We ran DFT (LDA) on Ga2Fe (#70) and found that its highest zone-centre vibration of the computed cell is 324.1 cm⁻¹.